Calculated properties

## GaN, Rh substitutional on Ga (Rh_Ga), charge -1, spin 3/2, about C3v symmetry, nucleus: Ga with 4 N at 1.95 to 1.97 Å, 5.16 Å from the atom with the most spin
DD-PBE0 on HSE06 geometries results
quadrupole coupling eQVzz/h of ⁶⁹Ga: 6.96 MHz
net spin on the atom (in its Voronoi cell): 0.002 electrons